Computed values

TaMoN2 (#164) by MS2 (remark: doubtful: it includes the strain energy of another functional's geometry) → heat of formation -0.72 eV atom⁻¹
Ta3Ge5Si (C2) by PBEsol (remark: doubtful: it includes the strain energy of another functional's geometry) → heat of formation -0.30 eV atom⁻¹
W2MoSi6 (Fmmm) by PET-OMAD-S (machine-learned potential) → heat of formation -0.50 eV atom⁻¹
ZrTi4N5 (#12) by r2SCAN (remark: doubtful: it includes the strain energy of another functional's geometry) → heat of formation -1.91 eV atom⁻¹
ferroelectric LiNbO3 (#161) by PBEsol → heat of formation -2.65 eV atom⁻¹ [expt.: formation enthalpy -1365.2 kJ/mol, or -2.8299 eV/atom (hexagonal, 298 K)]
ZnSnO3 (#155) by r2SCAN+D3(BJ) → heat of formation -1.79 eV atom⁻¹
Hf3Rh3SiGe2 (P-6) by r2SCAN → heat of formation -0.99 eV atom⁻¹
In3GaScAlN6 (#8) by WC (remark: doubtful: it includes the strain energy of another functional's geometry) → heat of formation -0.55 eV atom⁻¹
post-perovskite CaIrO3 by r2SCAN (remark: doubtful: it includes the strain energy of another functional's geometry) → heat of formation -1.90 eV atom⁻¹
PtNiSiGe (#4) by rev-vdW-DF2 (remark: doubtful: it includes the strain energy of another functional's geometry) → heat of formation -0.45 eV atom⁻¹
ZrTi2N3 (#164) by PBE (remark: doubtful: it includes the strain energy of another functional's geometry) → heat of formation -1.69 eV atom⁻¹
AlRe3 (#225) by PET-OMAD-S (machine-learned potential) → heat of formation 0.00 eV atom⁻¹
PtCuAl4 (#97) by PBE → heat of formation -0.44 eV atom⁻¹
PtNi2CuAl6 (#156) by r2SCAN+rVV10 (remark: doubtful: it includes the strain energy of another functional's geometry) → heat of formation -0.64 eV atom⁻¹
Hf3SeS5, sheet by r2SCAN (remark: doubtful: it includes the strain energy of another functional's geometry) → heat of formation -1.77 eV atom⁻¹
CsPbBrCl2 (#31) by MS2 (remark: doubtful: it includes the strain energy of another functional's geometry) → heat of formation -1.52 eV atom⁻¹
ScIn2Cu3O6 (#12) by LDA → heat of formation -1.71 eV atom⁻¹
Li2Mg (#139) by PET-OMAD-S (machine-learned potential) → heat of formation -0.04 eV atom⁻¹
Mg2Zn2S3Se (P3m1) by PET-OMAD-S (machine-learned potential) → heat of formation -1.07 eV atom⁻¹
Nb2AsP (#44) by LDA (remark: doubtful: it includes the strain energy of another functional's geometry) → heat of formation -0.91 eV atom⁻¹
Al2PAs (#160) by PET-OMAD-S+D3(BJ) (machine-learned potential) → heat of formation -0.43 eV atom⁻¹
Cs2Ag2I3Cl3 (#42) by PBE → heat of formation -0.98 eV atom⁻¹
WO2Br2 (#51), sheet, 1-layer slab by rev-vdW-DF2 → heat of formation -1.61 eV atom⁻¹
Ti4VN5 (Immm) by PET-MAD-S 1.6 (machine-learned potential) → heat of formation -1.84 eV atom⁻¹
Sc9B3InSn2 (#164) by TPSS (remark: doubtful: it includes the strain energy of another functional's geometry) → heat of formation -0.57 eV atom⁻¹
Li6La2C2SeS (#8) by PET-MAD-S 1.6+D3(BJ) (machine-learned potential) → heat of formation -0.78 eV atom⁻¹
WMoB4 (#160) by PBE → heat of formation -0.41 eV atom⁻¹
Pt2GeSi (Pm) by PET-OMat-S (machine-learned potential) → heat of formation -0.56 eV atom⁻¹
Si2CO2 (#119), sheet, 1-layer slab by PBE+D3(BJ) → heat of formation -1.54 eV atom⁻¹
TaAsP (C2/m) by r2SCAN+rVV10 (remark: doubtful: it includes the strain energy of another functional's geometry) → heat of formation -0.64 eV atom⁻¹
Ca2Ge2Se3Te3 (#8) by PBEsol → heat of formation -0.65 eV atom⁻¹
La3AgAu3Sn4 (Cm) by PBEsol → heat of formation -0.75 eV atom⁻¹